First-principles data

rutile stannic oxide, vacancy-tantalum pair (v_Sn–Ta_Sn) | HSE (remark: Ta_Sn–v_Sn(+2) can rearrange into a lower defect; the host may rearrange around Ta_Sn–v_Sn(+2); a lower state of Ta_Sn–v_Sn(+2) may be missing; Ta_Sn–v_Sn(+1) can rearrange into a lower defect; the host may rearrange around Ta_Sn–v_Sn(+1); Ta_Sn–v_Sn can rearrange into a lower defect) | (+/2+) defect level above the top of the valence band: 1.30 eV | (+/2+) defect level below the bottom of the conduction band: 1.54 eV
RbNbO₃ (rubidium niobate) (space group P4mm), hydrogen interstitial defect | HSE | (0/+) defect level above the top of the valence band: 3.05 eV | (0/+) defect level below the bottom of the conduction band: 0.01 eV
In₆TeO₁₂ (space group R3̄), oxygen-site nitrogen, 18f site, fractional coordinates 0.03, 0.18, 0.88 | HSE | (0/+) defect level above the top of the valence band: 1.09 eV | (0/+) defect level below the bottom of the conduction band: 1.78 eV | (-/0) defect level above the top of the valence band: 2.04 eV | (-/0) defect level below the bottom of the conduction band: 0.83 eV
Ba₂Cu₂Cd₂S₅ (space group C2/m), missing barium atom | HSE | (2-/-) defect level above the top of the valence band: 0.48 eV | (2-/-) defect level below the bottom of the conduction band: 1.71 eV
Sr₆ScAl(BO₃)₆ (space group R3̄), strontium-site lanthanum | HSE (remark: further charges may be stable) | (-/+) defect level above the top of the valence band: 5.81 eV | (-/+) defect level below the bottom of the conduction band: 1.08 eV | (3-/-) defect level above the top of the valence band: 6.50 eV | (3-/-) defect level below the bottom of the conduction band: 0.39 eV
SbPO₄ (antimony(III) phosphate) (space group P2₁/m), missing oxygen atom, Wyck. 4f, x/a = 0.18, y/b = 0.57, z/c = 0.23 | r2SCAN+rVV10 with HSE06 band edges (remark: further charges may be stable) | (0/2+) defect level above the top of the valence band: 2.27 eV | (0/2+) defect level below the bottom of the conduction band: 3.19 eV
Cu₂ZnSiTe₃S (space group Cm), copper-site magnesium | HSE | (0/+) defect level above the top of the valence band: 1.08 eV | (0/+) defect level below the bottom of the conduction band: 0.02 eV
wurtzite beryllium telluride, missing tellurium atom | DD-RSH-CAM (remark: further charges may be stable) | (+/2+) defect level above the top of the valence band: 1.33 eV | (+/2+) defect level below the bottom of the conduction band: 1.82 eV | (0/+) defect level above the top of the valence band: 1.46 eV | (0/+) defect level below the bottom of the conduction band: 1.69 eV | (2-/0) defect level above the top of the valence band: 2.16 eV | (2-/0) defect level below the bottom of the conduction band: 0.99 eV
ScAl7N8 (space group Cm), N vacancy, site 2a at 0.76 0 0.65 | HSE (remark: further charges may be stable) | (-/0) defect level above the top of the valence band: 4.30 eV | (-/0) defect level below the bottom of the conduction band: 1.08 eV | (2-/-) defect level above the top of the valence band: 5.08 eV | (2-/-) defect level below the bottom of the conduction band: 0.30 eV
zinc-blende GaAs (space group F-43m), Sn on Ga's site next to Te on As's site | HSE | (0/2+) defect level above the top of the valence band: 1.14 eV | (0/2+) defect level below the bottom of the conduction band: 0.21 eV
monoclinic zirconium oxide, copper interstitial defect | DD-RSH-CAM (remark: further charges may be stable) | (2+/3+) defect level above the top of the valence band: 0.69 eV | (2+/3+) defect level below the bottom of the conduction band: 5.59 eV | (+/2+) defect level above the top of the valence band: 3.85 eV | (+/2+) defect level below the bottom of the conduction band: 2.42 eV | (-/+) defect level above the top of the valence band: 5.37 eV | (-/+) defect level below the bottom of the conduction band: 0.91 eV
BaZn(CO3)F2 (space group P63/m), Zn vacancy | HSE | (2-/-) defect level above the top of the valence band: 1.45 eV | (2-/-) defect level below the bottom of the conduction band: 5.70 eV